Simulation summary

compound  system  functional  remark  spontaneous polarization normal to (0001) (counted from the layered hexagonal structure) [μC/cm²]
bulk Al0.67Sc0.33N in the wurtzite structure  ordered alloy with zigzag chains of the rarer cation, at -2% biaxial strain in its (0001) plane  r²SCAN+rVV10  not checked against measurements  119.6
bulk GaN in the wurtzite structure  stress-free  r²SCAN+rVV10  not checked against measurements  133.9